Computed values

* CsCl-type RhIn (Pm-3m): TM electronic density of states near the Fermi level (within about 0.4 eV) 0.473 states/eV per atom
* Hf2TiPt9 (P4/mmm), neutral Pt-on-Hf antisite, 48-atom cell: PBEsol electronic density of states near the Fermi level (within about 0.4 eV) 0.424 states/eV per atom
* rhombohedral CHfSZr (R3m), neutral zirconium antisite on the hafnium site, 28-atom cell: r2SCAN (remark: doubtful) electronic density of states near the Fermi level (within about 0.4 eV) 0.168 states/eV per atom
* FeCu4Se2S2 (Fmm2): rMS-RPBEl electronic density of states near the Fermi level (within about 0.4 eV) 0.356 states/eV per atom, spin polarisation of the electronic states near the Fermi level 55.22 %, max. atomic spin moment ms 3.198 μ_B
* rock-salt HfN (Fm-3m): r2SCAN electronic density of states near the Fermi level (within about 0.4 eV) 0.290 states/eV per atom
* VMo2NbS8 (Cm): HSE06+D3(BJ) electronic density of states near the Fermi level (within about 0.4 eV) 0.327 states/eV per atom
* Cs2Rb2Cd4Sb3As (I4mm): r2SCAN electronic density of states near the Fermi level (within about 0.4 eV) 0.110 states/eV per atom, arithmetic mean of the Voigt and Reuss shear moduli 10.45 GPa, modulus of elasticity (Hill average) 26.67 GPa, energy of mixing ΔE_mix (reference states: CsRbCd2Sb2 and CsRbCd2As2, both in space group P4mm) 9.233 meV per atom, Poisson's ratio νH in the Hill approximation 0.276, longitudinal wave velocity of the polycrystalline aggregate 2.531 km/s
* hexagonal Cr2NRh (P-6m2), neutral chromium antisite on the rhodium site, 36-atom cell: r2SCAN+rVV10 electronic density of states near the Fermi level (within about 0.4 eV) 0.835 states/eV per atom
* tetragonal LaMg6Sc (P4/mmm): r2SCAN electronic density of states near the Fermi level (within about 0.4 eV) 0.506 states/eV per atom
* tetragonal AlMgPt6 (P4/mmm), neutral vacancy on the platinum sublattice (next to 4 Mg and 8 Pt), 32-atom cell: HSE06 electronic density of states near the Fermi level (within about 0.4 eV) 0.556 states/eV per atom
* rhombohedral C4TaTi4V3 (R3m): HSE06 electronic density of states near the Fermi level (within about 0.4 eV) 0.535 states/eV per atom
* Heusler FeCo2Ge (Fm-3m): GAM electronic density of states near the Fermi level (within about 0.4 eV) 0.594 states/eV per atom, max. atomic spin moment ms 3.037 μ_B